Task: estimate the HSE06 (partly with r2SCAN force constants) + T-matrix and Boltzmann transport result for antimony on the zinc site (Sb_{Zn}) in IGZO (ZnInGaO4) (R3m, rhombohedral) (modeled as ordered, 1 x 10^20 defects per cm^3 of charge +1, ignoring phonon scattering by free carriers, mean over all directions) (remark: the same calculation in r2SCAN missed its lab check on dopants that give free carriers; the defect's scattering is probably a little low; the real, disordered material conducts heat much less well).
Answer: κ_L (300 K, defect IFC perturbation only) 13.1 W m⁻¹ K⁻¹